MACE-MPA-0 (machine-learned potential) predicts that Mg2TiGeO6 in R3 (-2.4% biaxial strain in the (10-10) plane, other dimensions held) has a strain energy Es of 14.21 meV atom⁻¹ and an average in-plane normal stress (+ tensile, − compressive) of -9.681 GPa.
PBE+D3(BJ) predicts that Mo2S3Se in P3m1 (+1% uniaxial strain along [1-100], other dimensions held) has a mean nearest-neighbor separation of 2.423 Å, a d_min(Mo–first shell) of 2.398 Å and a longest Mo bond length in the first coordination shell of 2.525 Å.
SevenNet-l3i5 (machine-learned potential) gives Sn₂GeSi₃N₈ in No. 6 (remark: without LO-TO splitting) a highest phonon wavenumber at q = 0 (without LO–TO splitting) of 955 cm⁻¹.
DFT (LDA) predicts that TaW2N3 in P-6m2 (-2% biaxial strain in the (0001) plane) has an electronic density of states near the Fermi level (within about 0.2 eV) of 0.385 states/eV per atom, a strain energy Es of 19.96 meV atom⁻¹ and an average in-plane normal stress (+ tensile, − compressive) of -16.19 GPa.
DFT (LDA) gives Ba2PCl in R-3m (+3% uniaxial strain along [1-100]) (remark: without LO-TO splitting) a highest phonon wavenumber at q = 0 (without LO–TO splitting) of 217 cm⁻¹.
DFT (LDA) gives cadmium aluminum gallium telluride (CdAlGaTe₄) in No. 82 a computed min. direct gap of 1.382 eV.
RPBE gives sodium oxide in No. 224 (on the lattice of Ag2O) a min. optical phonon freq. at Γ (imag. as negative) of -75.02 cm⁻¹.
Stillinger-Weber (force field) predicts that CdHg2Te3 in Imm2 has a bulk modulus B0 of 42 GPa.
r²SCAN+rVV10 gives the Ti-Co compound TiCo₃ in No. 139 (remark: doubtful) a computed energy band gap of 0.00 eV.
DFT (PBE) gives hafnium dihydride in No. 139 (on the lattice of TiH2) (remark: doubtful) an average vF of 4.044 10⁵ m/s.
DFT (PBEsol) predicts that Cd₆S₃SeTe₂ in No. 156 (+0.75% uniaxial strain along [11-20]) has a strain energy Es of 0.108 meV atom⁻¹ and a uniaxial tensile stress (negative in compression) of 0.257 GPa.
SevenNet-0 (machine-learned potential) gives HfZrSi2O8 in Immm an atomic volume of 10.4 A^3/atom.